When randomly distributed substitutional S on Ru sites in ruthenium (Ru) [P6₃/mmc, #194] (c = 3.1/100 per lattice site) is calculated with DFT (PBEsol), the typical S–S NN distance is 3.73 angstrom, the typical shortest S–Ru distance for each S atom is 2.34 angstrom and the typical Ru–Ru NN distance is 2.61 angstrom.